{"compound": "single Zr atom adsorbed at a close-packed step of Cu(100)", "method": "r2SCAN+rVV10", "remark": "this method missed its lab check on metal adatoms; one such structure, met by chance", "adsorption energy from the free atom, once it has entered or rearranged the surface [eV]": -5.467}